First-principles data

## rhombohedral Mg4Pd3 (R-3, #148), Cu_Pd, site fraction 1/12
DFT (LDA) results
remark: doubtful: it includes the strain energy of another functional's geometry
ΔE_sub: 1.32 eV